DFT results

At the AM05 level, the neutral Va_Y defect (next to 6 Sb) in cubic Y4Sb3Bi (space group Pm-3m) (32-atom host supercell) (remark: doubtful) shows a M_tot per cell of 0.331 Bohr magnetons and a maximum atom-resolved spin moment of 0.015 Bohr magnetons.
At the PBEsol+SOC level, the C_N defect in tetragonal BaZrN2 (space group I-42d) (x_C = 25%) shows a M_tot per cell of 0.987 Bohr magnetons, a maximum atom-resolved spin moment of 0.303 Bohr magnetons and a largest orbital moment magnitude on any atom of 0.003 Bohr magnetons.
According to DFT (PBEsol), V substituting for W (site 3 of 4) in Cr3W4CN6 (space group P3m1) (8.33% V) (remark: doubtful: the cells may be in different spin or electronic states, so their differences needn't come from the stated change) has a M_tot per cell of 0.527 Bohr magnetons.
According to DFT (PBEsol), the Co_Cd defect in wurtz-stannite Cu2CdSiS4 (site fraction 1/4) has a M_tot per cell of 3 Bohr magnetons and a maximum atom-resolved spin moment of 2.019 Bohr magnetons.
At the EV93 level, the N_O defect (next to 1 Cd, 2 Mg and 1 Sn) in orthorhombic Mg3CdSn2O8 (space group Imm2) (site fraction 1/16) shows a M_tot per cell of 0.998 Bohr magnetons and a maximum atom-resolved spin moment of 0.543 Bohr magnetons.
At the DFT (PBEsol) level, the Sb_Te defect (next to 4 Cd) in trigonal MgCd5S4Te2 (space group P3m1) (site fraction 1/8) (remark: doubtful: the moment doesn't fit the electron count, so bands are partly filled on this k-mesh) shows a M_tot per cell of 0.584 Bohr magnetons and a maximum atom-resolved spin moment of 0.153 Bohr magnetons.
According to DFT-LDA, the neutral Va_Ga defect (site 1 of 5) in triclinic Ga5Al3P5As3 (space group P1) (32-atom host supercell) (remark: doubtful: the moment doesn't fit the electron count, so bands are partly filled on this k-mesh) has a M_tot per cell of 0.594 Bohr magnetons and a maximum atom-resolved spin moment of 0.161 Bohr magnetons.
At the PBEsol+D3(BJ) level, the neutral Ga_P defect in rhombohedral Ga4Al2PAs5 (space group R3) (48-atom host supercell) (remark: doubtful: the moment doesn't fit the electron count, so bands are partly filled on this k-mesh) shows a M_tot per cell of 0.612 Bohr magnetons and a maximum atom-resolved spin moment of 0.128 Bohr magnetons.
According to HSE06 hybrid DFT, the neutral Va_P defect (next to 4 Ga) in orthorhombic In3Ga5P2Sb6 (space group Pmm2) (32-atom host supercell) (remark: doubtful) has a M_tot per cell of 0.000 Bohr magnetons and a maximum atom-resolved spin moment of 0.000 Bohr magnetons.
At the DFT (PBEsol) level, the neutral Va_Al defect (site 1 of 2) in trigonal GaAl5P6 (space group P31m) (36-atom host supercell) (remark: doubtful: the moment doesn't fit the electron count, so bands are partly filled on this k-mesh) shows a M_tot per cell of 1.499 Bohr magnetons and a maximum atom-resolved spin moment of 0.230 Bohr magnetons.
At the r2SCAN meta-GGA level, the Hf_Ta defect in tetragonal VTaO4 (space group I41md) (site fraction 1/6) shows a M_tot per cell of 11 Bohr magnetons and a maximum atom-resolved spin moment of 1.631 Bohr magnetons.
According to r2SCAN meta-GGA, the Se_Cl defect in orthorhombic BaVO3Cl (space group Pnma) (site fraction 1/8) has a M_tot per cell of 1 Bohr magnetons and a maximum atom-resolved spin moment of 0.707 Bohr magnetons.
At the DFT-LDA level, the Pb_Li defect in rhombohedral ordered Cs1.5Li1.5As (space group R-3m) (site fraction 1/12) shows a M_tot per cell of 1 Bohr magnetons and a maximum atom-resolved spin moment of 0.260 Bohr magnetons.
According to MS-B86bl, the Ge_P defect (site 1 of 3) in tetragonal ordered Ga0.4Al0.6P (space group I-4m2) (site fraction 1/25) (remark: doubtful) has a M_tot per cell of 0.258 Bohr magnetons and a maximum atom-resolved spin moment of 0.048 Bohr magnetons.
According to DFT (PBEsol), the Ge_N defect in monoclinic La4N2Se3 (space group C2/c) (x_Ge = 12.5%) (remark: doubtful: this method may have relaxed the cell to another structure than the given one) has a M_tot per cell of 0.398 Bohr magnetons and a maximum atom-resolved spin moment of 0.011 Bohr magnetons.
According to r2SCAN meta-GGA, the neutral H_i defect in tetragonal AgBiW2O8 (space group I-4) (24-atom host supercell) has a M_tot per cell of 1 Bohr magnetons.